Computed values

Within r2SCAN+rVV10, the 121Sb Mössbauer spectrum of Sr5Sn2Sb6 (Pbam) is found to have an average isomer shift relative to InSb of 0.17 mm/s.